Computed values

MgAg2GeS4 (I-4) / PBEsol+D3(BJ) / hole mass (harmonic mean over directions) 0.559 m_e
SrPbF6 (R-3) / MGGAC (remark: doubtful) / hole mass (harmonic mean over directions) 4.154 m_e